Computed values

Within r2SCAN+rVV10, SrHfO₃ with the perovskite structure (stress-free Pnma structure) (remark: not checked against measurements) is found to have a shortest pseudocubic lattice constant of 4.071 Å, a middle pseudocubic lattice constant of 4.078 Å, a longest pseudocubic lattice constant of 4.078 Å, a volume per formula unit of 67.69 Å³ and a largest displacement from an ideal site of 0.41 Å.

Within r2SCAN+rVV10, YAlO₃ with the perovskite structure (stress-free Pnma structure) (remark: not checked against measurements) is found to have a shortest pseudocubic lattice constant of 3.681 Å, a middle pseudocubic lattice constant of 3.705 Å, a longest pseudocubic lattice constant of 3.705 Å, a volume per formula unit of 50.53 Å³ and a largest displacement from an ideal site of 0.45 Å.

Within r2SCAN+rVV10, LaAlO₃ with the perovskite structure (stress-free, space group Imma) (remark: not checked against measurements) is found to have a shortest pseudocubic lattice constant of 3.775 Å, a middle pseudocubic lattice constant of 3.784 Å, a longest pseudocubic lattice constant of 3.784 Å, a volume per formula unit of 54.04 Å³ and a largest displacement from an ideal site of 0.18 Å.